Computed values

KHgTlCl6 in P312 by DFT (r2SCAN) -> V/N 30.6 Å³ per atom
FrCs3H4O4 in Cm by PET-MAD-S 1.6 (machine-learned potential) -> V/N 18.9 Å³ per atom
B20 CrGe in P213, +1.5% uniaxial strain along [111], other dimensions held by rev-vdW-DF2 -> electronic density of states near the Fermi level (within about 0.2 eV) 0.999 states/eV per atom, spin polarisation near the Fermi level 29.66 %, maximum local spin moment 0.842 Bohr magnetons
barium gallium germanide Ba3Ga2Ge2 in Immm by PET-MAD-S 1.6 (machine-learned potential) -> lowest optical phonon frequency at Γ (imaginary shown as negative) 51.02 cm⁻¹
VS2H in R3m by rVV10 -> electron band mass 1.03 m0
Ti6ZnGa in Pm-3, +1.5% biaxial strain in the (001) plane by DFT-PBEsol -> electronic density of states near the Fermi level (within about 0.2 eV) 0.854 states/eV per atom, elastic strain energy 4.516 meV atom⁻¹, average in-plane stress (tensile positive) 3.877 GPa
intermetallic MnGa2Al6 in P-62m, uniaxially strained by +2% along [0001] by r²SCAN+rVV10 -> V/N 15.5 Å³ per atom
intermetallic W2Ru2Cu3Ni in Fmmm by hybrid DFT (HSE06) -> theoretical bandgap energy 0.00 eV
Sc2GeTe4 in Fd-3m by DFT (r2SCAN) -> formation energy from the elements -0.98 eV atom⁻¹
intermetallic Co6PtNi in Pmm2 by EAM (force field) -> V/N 11.4 Å³ per atom
intermetallic Fe2CoPt8 in C2/m by BEEF-vdW (remark: doubtful: it includes the strain energy of another functional's geometry) -> formation energy from the elements -0.13 eV atom⁻¹
LiAgHgTaTe4 in P222 by DFT (r2SCAN) -> electronic density of states near the Fermi level (within about 0.2 eV) 0.230 states/eV per atom
intermetallic NiAuAl4 in P3m1, using the NiCuAl4 cell parameters by DFT (r2SCAN) (remark: doubtful) -> electronic density of states near the Fermi level (within about 0.2 eV) 0.281 states/eV per atom
intermetallic MgZrRuRh in P-42m by HSEsol+SOC -> electronic density of states near the Fermi level (within about 0.4 eV) 0.371 states/eV per atom
Cr4BC in P4/mbm by DFT-PBEsol -> theoretical bandgap energy 0.00 eV
Ba4Ga6O12S in I-43m by SevenNet-l3i5+D3(BJ) (machine-learned potential) -> formation energy from the elements -2.23 eV atom⁻¹
intermetallic VAgCd2 in P4/mmm by DFT-PBEsol -> reflectance at 589 nm 66.60 %, index of refraction n for 589 nm light 3.280, imaginary part of the refractive index at 589 nm 4.579, index of refraction n for 193 nm light 0.677, imaginary part of the refractive index at 193 nm 1.862
Hf3ZrS6Se2 in C2/m by SevenNet-l3i5 (machine-learned potential) (remark: doubtful: it includes the strain energy of another functional's geometry) -> formation energy from the elements -1.49 eV atom⁻¹
rubidium silver carbide RbAgC2 in P4_2/mmc by HSE06+BSE -> E_b (lowest direct exciton) 1.104 eV, lowest bright exciton energy 2.910 eV, reflectance at 589 nm 12.61 %, index of refraction n for 589 nm light 2.101
intermetallic UPd2Al3 in P6/mmm by DFT (r2SCAN) (remark: not the ground state) -> net magnetic moment μ 0.42 μB/atom
intermetallic Ni3AgCu2Au2 in R3m by DFT-PBEsol -> unit-cell edge length a 4.199 Å, unit cell dimension c 20.55 Å, ρ 12.78 g/cc, mean nearest-neighbour distance 2.496 Å
iron cobalt boride FeCoB2 in Amm2, under biaxial strain of +2% in the (100) plane by optB86b-vdW -> net magnetic moment μ 0.21 μB/atom
TaSn2S2Se4 in C2/m, +0.75% shear strain between [010] and [100] by r²SCAN+D3(BJ) -> electronic density of states near the Fermi level (within about 0.2 eV) 0.184 states/eV per atom, elastic strain energy 0.088 meV atom⁻¹, shearing stress 0.156 GPa
titanium tantalum carbide Ti3TaC3 in Cmcm, under biaxial strain of +1.6% in the (010) plane, other dimensions fixed by DFT-PBEsol -> electronic density of states near the Fermi level (within about 0.4 eV) 0.378 states/eV per atom, elastic strain energy 10.35 meV atom⁻¹, average in-plane stress (tensile positive) 8.721 GPa
CrPt5P in P4/mmm, no spin by DFT-PBEsol -> unit-cell edge length a 3.870 Å, unit cell dimension c 6.843 Å, ρ 17.15 g/cc, mean nearest-neighbour distance 2.521 Å
iron cobalt silicide Fe3CoSi4 in R3 by DFT (LDA) -> net magnetic moment μ 0.15 μB/atom
ordered NaZn0.5Cd0.5As in P-4m2 by PET-OMat-S (machine-learned potential) -> B_0 32 GPa
intermetallic Nb2VPt in P4_2/mmc, ferromagnetically ordered by DFT (r2SCAN) (remark: doubtful: it includes the strain energy of another functional's geometry) -> formation energy from the elements -0.42 eV atom⁻¹
calcium lead selenide CaPb4Se5 in I4/m by hybrid DFT (HSE06) -> theoretical bandgap energy 1.52 eV
intermetallic LuZn2 in P6/mmm by hybrid DFT (HSE06) -> theoretical bandgap energy 0.00 eV
strontium lead telluride SrPbTe2 in P4/mmm, using the CaPbTe2 cell parameters by DFT-PBEsol -> G_H 24.09 GPa, Young's modulus (Voigt–Reuss–Hill average) 62.82 GPa, second-order elastic constant C11 89.82 GPa, second-order elastic constant C12 61.15 GPa, second-order elastic constant C13 11.63 GPa
vanadium sulfide VS in P6_3mc, ↑↓↑↓ spin order by DFT (r2SCAN) -> net magnetic moment μ 0.00 μB/atom